Computed values

## CoNi3Cu2 (space group P-3m1), (0001) facet, 6.1 Å slab
PBEsol results
computed E_gap: 0.00 eV

## CrPd2O6 (space group C2/m), sheet, 3 layers
HSE06 results
remark: doubtful
work function Φ: 8.51 eV

## Ca3LaGe2 (space group Pmc21), (110) facet, 4.2 Å slab
PBEsol results
work function Φ: 2.74 eV

## AlB2-type molybdenum diboride, Br-on-B substitution (Br_{B}), sublattice concentration 1/16
r2SCAN results
density of states within about 0.4 eV of the Fermi energy: 0.388 states/eV per atom

## CuVO3 (space group Cm), (010) facet, 11.0 Å slab
PBEsol results
average nearest-neighbor distance: 1.725 Å
slab thickness d between the centres of the outermost atoms: 10.06 Å
smallest interatomic separation: 1.646 Å

## Ta5Mo4Pt (space group P4/mmm), (101) facet, 12.6 Å slab
WC results
remark: doubtful: it includes the strain energy of another functional's geometry
γ_surf: 3.21 J m-2

## BaMn2Bi2 (space group I4/mmm), (100) surface, 9.1 Å film
HSE12 results
remark: not the ground state
density of states within about 0.2 eV of the Fermi energy: 0.238 states/eV per atom
spin polarization P close to the Fermi level: -34.13 %
largest local spin magnetic moment μ_spin: 4.545 μ_B

## Ca3Cu4Si2 (space group C2/m), neutral Si self-interstitial (Si_{i}), simulation box of 27 atoms
r2SCAN results
max. displacement of host atoms: 0.551 Å

## ordered TiNb4Ge1.5Si1.5 (space group P1), neutral Ti on the Si site (Ti_{Si}) (site 1 of 2), simulation box of 32 atoms
PBEsol results
density of states within about 0.4 eV of the Fermi energy: 0.695 states/eV per atom

## Pd2Ni6N (space group Fm-3m), (111) facet, 16.9 Å slab
BLYP results
work function Φ: 4.61 eV

## TiGeO4 (space group Pmmm)
HSE06 results
computed maximum bandgap in the neighbourhood of the Fermi energy: 3.190 eV
computed occupied-unoccupied gap: 3.190 eV

## Na2TlPO4 (space group I-42m), (100) surface, 14.1 Å film
HISS+SOC results
computed E_gap: 3.67 eV

## MgRh3In2 (space group Cmmm)
v2-sregTM results
density of states within about 0.4 eV of the Fermi energy: 0.270 states/eV per atom

## AuGaSe2 (space group I-42m), (101) facet, 5.1 Å slab
PBEsol results
electron affinity (EA): 4.06 eV

## Ca3Ir2Si4 (space group C2/m), neutral Ir on the Ca site (Ir_{Ca}) (15-fold site), 27-site supercell, all Δμ = 0 relative to the elemental phases
PET-MAD-S 1.6 (machine-learned potential) results
formation energy E_f: 2.32 eV

## SrPtGa3 (space group I4mm), (100) facet, 6.5 Å slab
r2SCAN+SOC results
remark: doubtful: it includes the strain energy of another functional's geometry
γ_surf: 0.98 J m-2